Relaxed structures from a DFT study of an In vacancy near the interface of Al2O3 on In-terminated InP(001)

They can include metastable forms and reference structures, such as a clean host or a free molecule. Learned potentials proposed many of the starting structures, and made any amorphous part.

A periodic cell (Al58H2In55O98P48, charge -2, net moment 1 μB), relaxed in r2SCAN:
261
Lattice="11.8136 0 0 0 11.8136 0 0.3338 0.4991 31.6408" pbc="T T T"
In 6.454 5.747 0.021
In 0.507 0.163 0.091
O 7.892 10.867 0.109
In 8.992 3.092 0.171
In 11.49 6.35 0.183
In 2.761 3.353 0.26
In 6.075 0.077 0.438
In 8.938 9.269 0.943
In 2.946 9.135 1.027
P 4.52 4.803 1.578
P 7.411 1.823 1.725
P 10.285 4.696 1.72
P 1.537 1.756 1.844
P 7.32 7.528 1.787
P 1.353 7.461 1.865
P 10.651 10.825 1.891
P 4.552 10.7 2.065
In 8.967 0.354 3.25
In 11.823 3.247 3.234
In 5.897 3.329 3.199
In 3.066 6.131 3.265
In 8.848 6.145 3.306
In 2.966 0.39 3.444
In 5.992 9.053 3.404
In 0.054 9.163 3.373
P 1.544 4.679 4.722
P 7.521 10.616 4.736
P 4.542 1.834 4.796
P 10.36 1.827 4.789
P 7.37 4.714 4.797
P 10.357 7.643 4.77
P 4.424 7.664 4.809
P 1.54 10.623 4.857
In 6.003 0.264 6.244
In 0.088 6.192 6.233
In 11.812 0.305 6.294
In 8.867 3.249 6.29
In 3.005 3.261 6.291
In 5.945 6.235 6.31
In 8.943 9.15 6.31
In 3.029 9.18 6.349
P 1.537 1.748 7.726
P 10.394 4.728 7.699
P 4.445 4.782 7.743
P 1.527 7.683 7.744
P 7.407 1.762 7.757
P 7.414 7.737 7.798
P 10.375 10.628 7.827
P 4.519 10.661 7.777
In 5.836 3.22 9.221
In 11.877 3.245 9.189
In 8.926 6.197 9.204
In 8.846 0.304 9.303
In 3.058 0.366 9.305
In 3.021 6.272 9.286
In 0.146 9.186 9.301
In 5.925 9.195 9.362
P 7.44 4.678 10.614
P 10.445 1.721 10.669
P 1.507 4.744 10.659
P 10.452 7.631 10.66
P 4.599 1.701 10.762
P 4.464 7.724 10.833
P 1.68 10.591 10.792
P 7.427 10.645 10.946
In 3.023 3.197 12.012
In 8.871 3.142 12.08
In 11.911 0.228 12.184
In 6.016 6.151 12.15
In 11.876 6.161 12.208
In 8.993 9.033 12.181
In 3.291 9.394 12.599
P 6.194 11.537 12.602
P 7.424 1.467 13.441
P 1.54 1.802 13.577
P 4.502 4.626 13.557
P 10.356 4.593 13.617
P 1.571 7.656 13.642
P 7.542 7.548 13.655
P 10.414 10.528 13.658
In 6.008 9.47 14.466
In 3.063 11.787 14.595
In 5.889 2.984 14.946
In 3.073 6.137 15.041
In 8.955 0.247 15.106
In 11.868 3.178 15.142
In 8.922 5.996 15.189
In 11.795 8.961 15.159
P 4.694 7.757 16.231
P 4.568 1.284 16.331
P 1.397 10.746 16.33
P 7.252 10.707 16.416
P 7.315 4.484 16.569
P 1.629 4.66 16.556
P 10.403 1.678 16.656
P 10.473 7.373 16.749
In 2.975 9.119 17.369
In 8.77 9.05 17.478
In 3.045 2.806 17.57
In 6.215 6.452 17.837
In 0.306 0.387 18.135
In 8.772 2.99 18.122
O 1.52 7.909 18.323
In 6.035 0.303 18.363
In 0.511 6.111 18.389
O 7.285 8.034 18.586
O 1.5 1.973 18.763
O 7.746 1.37 19.118
O 4.401 3.251 19.106
H 9.517 4.046 19.28
O 2.662 10.114 19.275
O 8.598 10.181 19.325
O 3.32 5.936 19.632
O 4.314 0.63 19.734
Al 1.304 8.965 19.693
O 5.6 10.173 19.8
O 0.662 4.555 19.882
Al 4.556 4.772 19.923
O 6.014 5.799 19.892
Al 7.111 9.241 19.876
O 11.407 9.301 19.966
O 11.509 11.742 20.084
Al 1.091 2.879 20.2
Al 10.072 10.605 20.279
Al 3.959 10.794 20.284
O 11.708 6.917 20.626
Al 4.343 2.186 20.695
Al 7.92 1.382 20.918
O 11.382 2.428 20.996
O 6.21 2.144 21.105
Al 3.04 6.768 21.099
O 2.232 8.295 21.072
O 2.557 2.891 21.204
O 9.485 0.42 21.312
Al 0.404 5.457 21.361
O 7.128 8.19 21.36
O 4.713 3.992 21.534
Al 6.153 6.674 21.464
Al 10.942 8.306 21.474
O 9.544 9.518 21.59
Al 11.339 0.744 21.745
O 8.49 3.026 21.678
O 3.146 10.62 21.967
Al 10.218 3.22 22.109
Al 6.649 3.647 22.083
O 2.073 5.613 22.111
O 4.496 6.881 22.1
O 7.26 11.931 22.128
O 4.228 1.154 22.325
O 10.883 4.853 22.375
O 1.193 0.87 22.537
O 6.875 5.416 22.509
Al 3.032 4.038 22.552
O 9.823 7.36 22.623
Al 2.122 9.227 22.592
Al 8.43 8.541 22.652
O 0.303 9.033 22.666
Al 5.906 1.055 22.78
Al 8.907 11.501 22.985
Al 2.814 12.108 22.974
O 10.802 11.451 23.198
O 10.921 2.308 23.46
O 6.446 2.664 23.546
Al 10.206 5.984 23.617
O 1.571 3.693 23.747
O 4.107 4.721 23.838
O 2.842 8.078 23.767
O 8.496 9.961 23.836
Al 0.97 2.014 23.932
Al 3.772 6.536 23.918
O 7.558 7.685 24.011
Al 11.73 10.205 23.959
O 8.765 1.093 24.146
Al 7.188 5.988 24.202
O 1.744 10.309 24.224
O 8.881 5.17 24.425
O 2.742 1.2 24.529
O 6.086 0.425 24.571
O 11.665 6.328 24.588
Al 7.262 1.731 24.774
Al 1.134 5.068 24.849
O 5.246 6.815 24.846
Al 10.227 1.634 25.089
Al 2.356 8.947 25.232
Al 8.126 8.944 25.269
O 12.014 1.41 25.405
Al 4.974 4.578 25.374
O 6.723 4.761 25.4
O 2.569 5.92 25.368
O 10.951 9.554 25.401
O 6.309 9.559 25.568
O 9.395 7.583 25.753
Al 8.449 4.127 25.894
Al 11.314 7.746 25.859
Al 3.648 1.393 26.042
O 10.145 3.313 25.989
Al 5.362 8.148 26.026
Al 6.035 11.24 26.043
O 4.554 2.974 26.118
O 7.756 2.492 26.228
O 0.992 4.264 26.443
O 1.198 8.298 26.37
O 3.684 8.73 26.356
O 9.683 0.463 26.488
O 4.525 11.813 26.734
O 8.541 9.724 26.877
Al 10.226 10.515 26.869
Al 0.716 0.968 26.988
O 4.457 5.331 27.012
Al 2.573 5.08 27.131
Al 11.368 3.584 27.243
O 11.052 6.532 27.202
Al 9.286 6.648 27.239
O 6.509 7.459 27.242
O 12.031 11.166 27.235
O 2.354 1.437 27.298
O 8.596 5.054 27.434
O 6.897 12.078 27.402
Al 8.379 1.292 27.584
Al 2.557 8.08 27.746
Al 4.776 3.642 27.882
O 11.506 1.987 28.042
O 1.884 6.418 28.102
Al 7.612 8.875 28.24
Al 5.51 6.332 28.271
O 3.034 3.789 28.361
O 10.772 9.433 28.414
Al 5.354 12.155 28.529
O 4.855 2.069 28.613
O 6.117 4.631 28.646
Al 12.046 6.135 28.567
O 4.108 7.545 28.558
O 6.037 9.697 28.614
O 8.51 2.687 28.744
O 8.801 7.488 28.655
O 11.645 4.428 28.821
Al 0.375 10.368 28.774
Al 3.034 1.92 28.931
Al 7.847 4.268 28.913
O 1.966 9.52 28.86
O 9.191 12.145 29.041
O 3.654 11.942 29.329
Al 10.648 1.226 29.427
Al 5.136 8.564 29.574
Al 9.968 8.421 29.675
O 8.432 9.562 29.745
O 11.426 7.113 29.815
O 6.093 7.106 29.931
O 11.777 11.712 29.906
Al 2.99 10.505 29.979
Al 8.023 11.23 29.999
O 6.42 12.038 30.021
O 1.717 2.156 30.143
Al 0.559 3.507 30.184
O 8.109 4.856 30.613
O 10.895 2.499 30.728
O 4.145 9.383 30.726
H 4.262 3.052 30.873
O 1.272 4.761 31.194
O 10.363 8.502 31.42
O 2.099 10.859 31.442

A periodic cell (Al58H2In55O98P48, charge -1, net moment 2 μB), relaxed in r2SCAN:
261
Lattice="11.8136 0 0 0 11.8136 0 0.3338 0.4991 31.6408" pbc="T T T"
In 6.468 5.749 0.016
In 0.528 0.164 0.085
O 7.925 10.876 0.106
In 9.012 3.094 0.167
In 2.778 3.361 0.245
In 11.508 6.354 0.179
In 6.106 0.077 0.442
In 8.966 9.279 0.942
In 2.972 9.138 1.031
P 4.544 4.805 1.581
P 7.447 1.822 1.734
P 10.317 4.695 1.724
P 1.573 1.76 1.84
P 7.35 7.533 1.787
P 1.382 7.457 1.87
P 10.682 10.831 1.896
P 4.589 10.694 2.072
In 0.058 3.256 3.229
In 5.937 3.34 3.189
In 9.015 0.368 3.258
In 3.103 6.136 3.266
In 8.885 6.154 3.298
In 3.015 0.403 3.431
In 6.028 9.047 3.412
In 0.093 9.17 3.367
P 1.593 4.682 4.742
P 7.556 10.63 4.738
P 10.429 1.832 4.802
P 4.578 1.858 4.8
P 7.412 4.72 4.795
P 10.4 7.648 4.77
P 4.468 7.65 4.831
P 1.601 10.626 4.843
In 6.04 0.289 6.225
In 0.135 6.205 6.231
In 0.101 0.322 6.287
In 3.068 3.284 6.314
In 8.933 3.275 6.268
In 5.993 6.218 6.325
In 3.069 9.182 6.341
In 8.99 9.167 6.292
P 7.483 1.768 7.73
P 10.446 4.746 7.708
P 1.633 1.758 7.78
P 4.508 4.776 7.825
P 1.581 7.686 7.759
P 7.457 7.754 7.783
P 10.471 10.631 7.783
P 4.572 10.667 7.767
In 8.953 0.3 9.227
In 6.011 3.239 9.228
In 0.124 3.271 9.19
In 8.986 6.25 9.184
In 3.109 0.291 9.326
In 3.078 6.32 9.331
In 0.179 9.184 9.294
In 5.997 9.224 9.347
P 10.469 1.767 10.647
P 7.492 4.766 10.632
P 1.569 4.759 10.675
P 10.455 7.688 10.687
P 4.684 1.723 10.817
P 1.695 10.592 10.827
P 7.44 10.788 10.831
P 4.497 7.83 10.883
P 6.082 0.364 12.122
In 3.024 3.227 12.101
In 8.965 3.258 12.062
In 8.917 9.117 12.14
In 11.898 0.258 12.157
In 6.017 6.203 12.16
In 11.918 6.211 12.186
In 3.261 9.426 12.688
P 7.401 1.699 13.368
P 1.524 1.802 13.586
P 4.5 4.684 13.583
P 10.424 4.66 13.624
P 10.387 10.561 13.622
P 7.531 7.597 13.661
P 1.564 7.686 13.687
In 3.041 11.807 14.6
In 5.762 9.187 14.677
In 5.88 3.071 14.995
In 8.828 12.048 14.994
In 2.988 6.098 15.078
In 11.827 3.163 15.168
In 8.939 6.041 15.176
In 11.753 9.001 15.16
P 4.556 1.307 16.3
P 1.412 10.74 16.326
P 7.146 10.685 16.329
P 4.61 7.584 16.401
P 10.333 1.602 16.591
P 7.374 4.493 16.576
P 1.564 4.635 16.593
P 10.449 7.42 16.755
In 2.948 9.097 17.403
In 8.712 9.082 17.446
In 3.019 2.796 17.582
In 6.277 6.383 17.906
In 0.277 0.384 18.116
In 8.782 2.934 18.115
O 1.473 7.912 18.331
In 0.465 6.119 18.433
In 5.998 12.095 18.361
O 7.264 8.045 18.579
O 1.46 1.971 18.753
O 7.71 1.342 19.102
O 4.384 3.246 19.099
H 9.545 3.979 19.265
O 2.637 10.109 19.282
O 8.566 10.198 19.292
O 3.302 5.929 19.64
O 4.281 0.628 19.715
Al 1.277 8.962 19.71
O 5.587 10.188 19.78
O 0.635 4.544 19.892
Al 4.529 4.759 19.937
O 6.007 5.763 19.927
Al 7.094 9.241 19.882
O 11.384 9.3 19.972
O 11.475 11.742 20.052
Al 1.065 2.867 20.205
Al 10.039 10.601 20.267
Al 3.936 10.794 20.289
O 11.677 6.901 20.614
Al 4.325 2.175 20.701
Al 7.891 1.367 20.913
O 11.357 2.415 20.997
O 6.19 2.136 21.096
Al 3.018 6.754 21.111
O 2.209 8.28 21.074
O 2.536 2.876 21.199
O 9.459 0.402 21.297
Al 0.378 5.446 21.374
O 7.095 8.181 21.358
O 4.684 3.971 21.54
Al 6.131 6.661 21.491
Al 10.911 8.297 21.47
O 9.498 9.493 21.556
Al 11.319 0.729 21.736
O 8.47 3.011 21.67
O 3.127 10.602 21.963
Al 10.196 3.208 22.116
Al 6.635 3.633 22.087
O 2.046 5.599 22.114
O 4.473 6.863 22.109
O 7.237 11.918 22.123
O 4.212 1.126 22.314
O 10.854 4.844 22.38
O 1.174 0.855 22.529
O 6.854 5.399 22.524
Al 3.009 4.024 22.558
O 9.805 7.352 22.622
Al 2.102 9.21 22.597
Al 8.406 8.528 22.65
O 0.28 9.019 22.66
Al 5.886 1.035 22.79
Al 8.887 11.491 22.983
Al 2.793 12.087 22.976
O 10.782 11.43 23.172
O 10.903 2.293 23.46
O 6.427 2.645 23.545
Al 10.182 5.979 23.627
O 1.552 3.679 23.746
O 4.089 4.704 23.844
O 2.824 8.064 23.769
O 8.487 9.948 23.829
Al 0.95 1.999 23.929
Al 3.756 6.521 23.937
O 7.546 7.674 24.01
Al 11.711 10.193 23.954
O 8.751 1.081 24.143
Al 7.158 5.981 24.22
O 1.729 10.297 24.215
O 8.861 5.162 24.433
O 2.73 1.184 24.526
O 6.075 0.41 24.574
O 11.652 6.318 24.586
Al 7.249 1.718 24.777
O 5.244 6.809 24.842
Al 1.119 5.058 24.851
Al 10.212 1.625 25.095
Al 2.344 8.939 25.234
Al 8.12 8.934 25.269
O 12 1.39 25.4
Al 4.962 4.539 25.375
O 6.706 4.74 25.407
O 2.554 5.911 25.369
O 10.94 9.546 25.399
O 6.306 9.548 25.568
O 9.388 7.572 25.75
Al 8.438 4.115 25.898
Al 11.306 7.737 25.86
Al 3.638 1.368 26.042
O 10.137 3.304 25.991
Al 5.356 8.139 26.026
O 4.547 2.946 26.122
Al 6.029 11.225 26.05
O 7.751 2.478 26.228
O 0.984 4.251 26.443
O 1.188 8.291 26.372
O 3.676 8.717 26.352
O 9.674 0.453 26.485
O 4.519 11.794 26.737
O 8.536 9.713 26.878
Al 10.219 10.507 26.871
Al 0.707 0.955 26.984
O 4.448 5.309 27.007
Al 2.565 5.064 27.132
Al 11.36 3.574 27.246
O 11.044 6.521 27.201
Al 9.278 6.637 27.239
O 6.505 7.446 27.239
O 12.022 11.154 27.235
O 2.346 1.418 27.297
O 8.587 5.044 27.436
O 6.892 12.067 27.407
Al 8.375 1.282 27.587
Al 2.552 8.068 27.746
Al 4.77 3.626 27.887
O 11.504 1.977 28.043
O 1.879 6.406 28.101
Al 7.609 8.865 28.242
Al 5.505 6.318 28.267
O 3.025 3.771 28.361
O 10.767 9.423 28.414
Al 5.353 12.139 28.536
O 4.851 2.053 28.62
O 6.11 4.62 28.649
Al 12.04 6.125 28.565
O 4.106 7.532 28.555
O 6.032 9.688 28.61
O 8.502 2.676 28.748
O 8.797 7.479 28.657
O 11.644 4.418 28.823
Al 0.372 10.356 28.774
Al 3.031 1.9 28.927
Al 7.841 4.258 28.915
O 1.961 9.507 28.863
O 9.197 12.134 29.038
O 3.652 11.926 29.33
Al 10.654 1.215 29.43
Al 5.134 8.553 29.57
Al 9.967 8.412 29.676
O 11.42 7.1 29.816
O 8.428 9.551 29.75
O 6.094 7.097 29.929
O 11.784 11.702 29.909
Al 2.988 10.49 29.981
Al 8.033 11.222 29.999
O 6.426 12.023 30.029
O 1.726 2.146 30.15
Al 0.569 3.501 30.182
O 8.115 4.85 30.616
O 10.906 2.491 30.73
O 4.146 9.37 30.727
H 4.288 3.081 30.859
O 1.283 4.756 31.191
O 10.382 8.508 31.418
O 2.112 10.853 31.454

A periodic cell (Al58H2In55O98P48, charge +1), relaxed in r2SCAN:
261
Lattice="11.8136 0 0 0 11.8136 0 0.3338 0.4991 31.6408" pbc="T T T"
In 6.459 5.693 0.005
In 0.53 0.12 0.071
In 8.989 3.021 0.138
O 7.902 10.811 0.125
In 2.761 3.281 0.23
In 11.505 6.26 0.171
In 6.077 11.816 0.444
In 8.933 9.193 0.925
In 2.95 9.053 1.002
P 4.539 4.718 1.576
P 7.437 1.74 1.721
P 10.301 4.598 1.715
P 1.567 1.68 1.849
P 7.341 7.431 1.807
P 1.376 7.369 1.857
P 10.67 10.742 1.872
P 4.571 10.59 2.067
In 9.002 0.274 3.219
In 5.92 3.236 3.161
In 11.835 3.156 3.213
In 3.084 6.037 3.237
In 8.864 6.017 3.293
In 0.073 9.071 3.325
In 3.006 0.295 3.409
In 6.004 8.941 3.391
P 1.576 4.573 4.717
P 10.391 7.529 4.728
P 7.527 10.54 4.702
P 4.573 1.742 4.786
P 10.403 1.721 4.806
P 7.427 4.528 4.814
P 4.466 7.523 4.831
P 1.577 10.527 4.828
In 6.071 0.219 6.204
In 0.094 6.07 6.179
In 8.995 9.083 6.188
In 0.072 0.216 6.266
In 3.034 3.151 6.257
In 5.967 6.018 6.261
In 3.036 9.059 6.28
In 8.895 3.056 6.354
P 10.415 4.619 7.699
P 1.569 7.542 7.697
P 7.514 7.561 7.653
P 10.415 10.528 7.722
P 4.54 10.607 7.726
P 1.593 1.674 7.77
P 4.518 4.557 7.802
P 7.509 1.482 7.906
In 5.837 8.864 8.964
In 11.898 9.028 9.132
In 11.838 3.12 9.195
In 3.007 6.074 9.193
In 8.985 6.115 9.184
In 3.055 0.206 9.282
In 6.03 3.068 9.256
In 8.85 11.614 9.488
P 10.322 1.632 10.646
P 7.432 4.697 10.64
P 10.399 7.638 10.645
P 1.483 4.661 10.663
P 4.482 7.612 10.673
P 1.457 10.601 10.651
P 4.551 1.656 10.898
In 8.839 9.43 11.687
In 2.999 9.182 12.045
P 5.916 0.339 12.112
In 8.862 3.159 12.064
In 11.833 0.291 12.195
In 2.971 3.275 12.182
In 6.032 6.209 12.165
In 11.84 6.171 12.161
P 7.551 7.833 13.424
P 4.543 10.848 13.363
P 7.168 1.708 13.452
P 10.254 10.597 13.527
P 1.438 1.87 13.622
P 10.303 4.667 13.605
P 4.46 4.773 13.592
P 1.519 7.735 13.598
In 6.029 9.306 14.847
In 2.99 0.364 14.917
In 8.81 0.315 14.983
In 5.849 3.249 15.085
In 2.97 6.223 15.062
In 8.901 6.238 15.068
In 11.69 9.096 15.058
In 11.759 3.28 15.197
P 4.615 7.731 16.346
P 1.359 10.797 16.31
P 4.606 1.52 16.47
P 7.248 10.82 16.466
P 10.301 1.691 16.592
P 7.4 4.672 16.558
P 1.539 4.762 16.581
P 10.47 7.506 16.692
In 2.937 9.198 17.41
In 8.797 9.164 17.523
In 2.995 2.977 17.661
In 6.27 6.503 17.927
In 0.253 0.472 18.14
In 8.776 3.043 18.141
O 1.472 8.008 18.325
In 6.017 0.377 18.482
In 0.522 6.191 18.497
O 7.271 8.154 18.579
O 1.437 2.06 18.748
O 7.749 1.437 19.133
O 4.402 3.337 19.138
H 9.545 4.119 19.253
O 2.647 10.191 19.28
O 8.586 10.276 19.339
O 3.294 5.996 19.648
O 4.271 0.703 19.744
Al 1.289 9.042 19.729
O 5.604 10.281 19.799
O 0.65 4.595 19.912
O 6.003 5.864 19.926
Al 7.109 9.322 19.917
Al 4.538 4.844 19.982
O 11.392 9.362 19.982
O 11.487 11.815 20.067
Al 1.062 2.916 20.237
Al 10.061 10.674 20.316
Al 3.938 10.865 20.317
O 11.692 6.947 20.604
Al 4.331 2.248 20.74
Al 7.916 1.431 20.953
O 11.349 2.475 21.002
O 6.201 2.187 21.111
Al 3.021 6.81 21.139
O 2.225 8.342 21.073
O 2.545 2.929 21.21
O 9.478 0.455 21.331
Al 0.38 5.495 21.4
O 7.106 8.245 21.371
Al 6.144 6.725 21.519
Al 10.922 8.344 21.481
O 4.694 4.027 21.567
O 9.515 9.544 21.58
O 8.48 3.066 21.696
Al 11.319 0.81 21.803
O 3.138 10.646 21.974
Al 10.203 3.263 22.143
Al 6.642 3.678 22.121
O 2.049 5.646 22.127
O 4.481 6.898 22.119
O 7.247 11.958 22.127
O 4.221 1.173 22.333
O 10.861 4.893 22.403
O 1.193 0.903 22.538
O 6.859 5.445 22.533
Al 3.006 4.071 22.582
O 9.822 7.39 22.619
Al 2.116 9.25 22.617
Al 8.425 8.569 22.669
O 0.296 9.055 22.663
Al 5.894 1.064 22.811
Al 8.895 11.521 23.009
Al 2.805 12.125 22.992
O 10.794 11.459 23.2
O 10.919 2.288 23.444
O 6.431 2.673 23.568
Al 10.178 6.03 23.655
O 1.555 3.715 23.755
O 2.837 8.091 23.775
O 4.096 4.728 23.867
O 8.497 9.981 23.851
Al 0.98 2.028 23.957
Al 3.77 6.548 23.979
O 7.572 7.702 24.013
Al 11.722 10.216 23.971
O 8.752 1.115 24.155
Al 7.141 6.021 24.244
O 1.742 10.325 24.226
O 8.861 5.188 24.44
O 2.735 1.21 24.543
O 6.08 0.428 24.582
O 11.664 6.353 24.592
Al 7.25 1.74 24.804
O 5.281 6.848 24.837
Al 1.124 5.093 24.869
Al 10.223 1.631 25.103
Al 2.359 8.964 25.246
Al 8.138 8.951 25.285
O 12.011 1.411 25.412
Al 4.982 4.494 25.377
O 6.715 4.746 25.407
O 2.562 5.943 25.381
O 10.951 9.557 25.407
O 6.329 9.561 25.582
O 9.407 7.578 25.751
Al 8.449 4.126 25.894
Al 11.324 7.756 25.874
O 10.151 3.312 25.979
Al 5.378 8.158 26.045
Al 3.647 1.356 26.061
O 4.572 2.918 26.129
Al 6.041 11.234 26.054
O 7.759 2.494 26.255
O 0.999 4.261 26.449
O 1.206 8.307 26.382
O 3.696 8.731 26.355
O 9.684 0.458 26.491
O 4.526 11.781 26.748
O 8.558 9.712 26.898
Al 10.231 10.51 26.886
Al 0.716 0.956 26.994
O 4.466 5.289 26.993
Al 2.587 5.063 27.14
Al 11.37 3.575 27.243
O 11.063 6.519 27.198
Al 9.297 6.631 27.235
O 6.535 7.439 27.238
O 12.027 11.155 27.24
O 2.357 1.41 27.313
O 8.607 5.037 27.438
O 6.899 12.072 27.411
Al 8.386 1.277 27.597
Al 2.573 8.064 27.742
Al 4.786 3.613 27.892
O 11.514 1.978 28.05
O 1.903 6.403 28.105
Al 5.53 6.302 28.251
Al 7.641 8.846 28.256
O 3.044 3.766 28.37
O 10.79 9.405 28.424
O 4.135 7.519 28.533
Al 5.365 12.134 28.543
O 4.865 2.045 28.631
O 6.131 4.604 28.64
Al 12.062 6.117 28.555
O 6.07 9.669 28.631
O 8.821 7.457 28.662
O 8.545 2.663 28.769
O 11.652 4.413 28.826
Al 0.393 10.341 28.769
Al 3.047 1.892 28.94
Al 7.861 4.242 28.908
O 1.985 9.5 28.855
O 9.199 12.108 29.043
O 3.668 11.92 29.349
Al 10.653 1.198 29.422
Al 5.156 8.528 29.567
Al 9.997 8.377 29.683
O 11.464 7.091 29.815
O 8.462 9.521 29.773
O 6.103 7.066 29.931
O 11.794 11.689 29.903
Al 3.007 10.474 29.976
Al 8.039 11.189 30.006
O 6.437 12.004 30.033
O 1.739 2.138 30.164
Al 0.561 3.477 30.176
O 8.115 4.814 30.62
O 10.911 2.458 30.733
O 4.16 9.342 30.718
H 4.302 2.994 30.884
O 1.274 4.717 31.212
O 10.36 8.403 31.443
O 2.113 10.807 31.448
